Computed values

With transition-state theory on r²SCAN+rVV10 (no better than guessing on published processes), we obtain for the initial uptake of (2,4-dimethylpentadienyl)(ethylcyclopentadienyl)ruthenium after the inhibitor aniline (100 Pa; a full layer wherever it stays) on bare Ru(0001) vs. a-SiO₂ (4.1 OH/nm²) (10 Pa precursor partial pressure) (remark: this method missed its lab check on sticking probabilities; first steps on ideal surfaces, not a film's selectivity; one patch of a glass that a learned potential made; the limits are for a further step that takes 1 s or no time; the slab has a lower form; this approach missed its lab check on selectivity; uptake on Ru(0001) may be too high; uptake on SiO2 is rough) a lower limit of log10 of the uptake-rate ratio Ru(0001)/SiO₂ at 150 °C of 0.0 and an upper bound of log_10(r_Ru(0001)/r_SiO₂), r = uptake rate, at 150 °C of 7.8.